With PBE0-D3(BJ), we obtain for the gas-phase reaction B(allyl)Cl2 → BCl2 + allyl a d_min(B-C) to the leaving ligand in the reactant of 1.562 Å, a largest B-C separation between the centre and the leaving ligand in the reactant of 3.657 Å, a total Mayer-Wiberg bond order to the leaving ligand of 1.03, a relaxed force constant of the breaking bond of 370 N/m, a Q_Bader(L), L = leaving ligand, reactant geometry of -0.60 e and a non-ZPE-corrected dissociation energy to fragments in their unrelaxed geometries of 452 kJ/mol.
Calculations on the gas-phase reaction B(allyl)Me2 → BMe2 + allyl with PBE0-D3(BJ) yield a d_min(B-C) to the leaving ligand in the reactant of 1.579 Å, a largest B-C separation between the centre and the leaving ligand in the reactant of 3.669 Å, a total Mayer-Wiberg bond order to the leaving ligand of 1.01, a relaxed force constant of the breaking bond of 340 N/m, a Q_Bader(L), L = leaving ligand, reactant geometry of -0.67 e and a non-ZPE-corrected dissociation energy to fragments in their unrelaxed geometries of 446 kJ/mol.